First-principles data

Crystal, Theory, Remark, Segregation energy from the same defect in bulk TaN (negative if bound) [eV]
diffusion of the Ta vacancy along the Σ13 (31-40) twin boundary in WC-type TaN, PBEsol, not checked against measurements, -0.91